Computed values

Crystal & Symmetry & Functional & Result \\
\hline
In2GaAsP2 & Cm, No. 8 & DFT-r2SCAN & average distance from the P site to its 6 nearest neighbors 2.780 angstrom \\
MgScIrCu & F-43m, No. 216 & DFT-r2SCAN & bulk modulus B 125 GPa \\
ZnGa2SnN4 & Pmm2 & DFT-r2SCAN & a 3.281 angstrom; length of lattice vector b 6.549 angstrom; lattice constant c 4.634 angstrom; mass density 6.330 g/cm^3; ⟨dNN⟩ 1.964 angstrom; mean bond length at the Ga site for 4-fold coordination 1.968 angstrom \\
Sc3AlO & Pm-3m, No. 221 & vdW-DF3-opt2 & frequency of the lowest Γ-point optical mode (negative values denote imaginary frequencies) 227.5 cm⁻¹ \\